DFT results

Al4Sb3As (space group P-43m), F on As's site, an ordered alloy
functional: r2SCAN+rVV10
distance between F and its nearest neighbor Al in the +2 charge state: 1.89 Å
displacement of F from the lattice site in charge state +2: 1.10 Å
distance between F and its nearest neighbor Al in the 0 charge state: 1.88 Å
displacement of F from the lattice site in charge state 0: 1.37 Å
distance between F and its nearest neighbor Al in the -2 charge state: 1.79 Å
displacement of F from the lattice site in charge state -2: 1.34 Å